Simulation summary

Within HSE06, interstitial Fe (Fe_i) in alpha-quartz silica (spin-polarized, total moment 4 μB at charge state 0 and 3 μB at charge state -1) (remark: one vibration describes it poorly; such values missed their lab check) is found to have a mean number of phonons emitted (Huang–Rhys factor) on relaxing in charge state 0 from the charge -1 geometry of 43, an effective phonon energy at charge 0, 0/-1 configuration coordinate of 29 meV, a mean number of phonons emitted (Huang–Rhys factor) on relaxing in charge state -1 from the charge 0 geometry of 29, an effective phonon energy at charge -1, 0/-1 configuration coordinate of 31 meV and a free-to-bound emission linewidth at 0 K (hole capture in charge state -1) of 0.51 eV.

Within HSE06, a Re-on-Hf substitution (Re_Hf) in monoclinic hafnium oxide (spin-polarized, total moment 2 μB at charge state -1 and 3 μB at charge state -2) (remark: a lower electronic state was found; one charge is never the lowest (negative U); the spin is unsure; one vibration describes it poorly; from an extrapolated curve; such values missed their lab check) is found to have a mean number of phonons emitted (Huang–Rhys factor) on relaxing in charge state -2 from the charge -1 geometry of 160.